compound & space group & case & functional & remark & result & measured \\
\hline
Co2Se3 & P21/m & +0.5% uniaxial strain along [001] & r²SCAN & - & a 6.129 Å; lattice constant b 3.491 Å; c-axis length 8.323 Å; mass density 6.796 g cm⁻³; nearest-neighbor distance averaged over all atoms 2.348 Å; d_min(Co–first shell) 2.325 Å & - \\
Os3O6Br5Cl & Fmm2, #42 & - & r²SCAN+D3(BJ) & - & a 5.247 Å; lattice constant b 15.72 Å; c-axis length 14.86 Å; mass density 5.968 g cm⁻³; nearest-neighbor distance averaged over all atoms 2.101 Å; d_min(O–first shell) 1.853 Å & - \\
Hg2TeS & P1 & +2.4% uniaxial strain along [100] & PBEsol & - & a 4.501 Å; lattice constant b 7.440 Å; c-axis length 10.53 Å; mass density 8.586 g cm⁻³; nearest-neighbor distance averaged over all atoms 2.538 Å; d_min(Hg–first shell) 2.415 Å & - \\
Ir8Ag & I4/mmm, #139 & - & PBEsol & - & a 9.964 Å; c-axis length 2.664 Å; mass density 20.66 g cm⁻³; nearest-neighbor distance averaged over all atoms 2.619 Å & - \\
PtZn2Ge & P63/mmc & - & r²SCAN & - & a 4.295 Å; c-axis length 7.966 Å; mass density 10.40 g cm⁻³; nearest-neighbor distance averaged over all atoms 2.545 Å & - \\
wurtzite ZnPo & - & - & r²SCAN & - & a 4.463 Å; c-axis length 7.347 Å; mass density 7.191 g cm⁻³; nearest-neighbor distance averaged over all atoms 2.738 Å; d_min(Zn–first shell) 2.738 Å; largest Zn–ligand distance in the first coordination shell 2.746 Å & ZnPo (sphalerite, F-43m): density 7.2 g/cm³ \\
Zr4NiGa & P4/mcc, #124 & - & r²SCAN & - & a 6.622 Å; c-axis length 5.312 Å; mass density 7.032 g cm⁻³; nearest-neighbor distance averaged over all atoms 2.728 Å; d_min(Ni–first shell) 2.656 Å; largest Ni–ligand distance in the first coordination shell 2.764 Å & - \\
CeFe2Zn3 & P6/mmm & - & PBEsol & doubtful & a 4.985 Å; c-axis length 4.244 Å; mass density 8.145 g cm⁻³; nearest-neighbor distance averaged over all atoms 2.580 Å & - \\
Ti2PtS4Se2 & Cm & - & r²SCAN+D3(BJ) & - & a 17.68 Å; lattice constant b 3.504 Å; c-axis length 5.818 Å; mass density 5.319 g cm⁻³; nearest-neighbor distance averaged over all atoms 2.394 Å; lattice parameter β (conventional cell) 91.02 ° & - \\
Pd5Ag & C2/m & -1% biaxial strain in the (001) plane & r²SCAN & - & a 4.786 Å; lattice constant b 8.257 Å; c-axis length 4.876 Å; mass density 11.72 g cm⁻³; nearest-neighbor distance averaged over all atoms 2.742 Å; d_min(Pd–first shell) 2.737 Å & - \\
Ti4Ag3Au5 & Imm2, #44 & - & r²SCAN & - & a 4.332 Å; lattice constant b 4.335 Å; c-axis length 22.06 Å; mass density 12.03 g cm⁻³; nearest-neighbor distance averaged over all atoms 2.792 Å & - \\
Pb3ZnTe4 & P-43m, #215 & - & r²SCAN & - & a 6.981 Å; mass density 5.844 g cm⁻³; nearest-neighbor distance averaged over all atoms 2.860 Å & - \\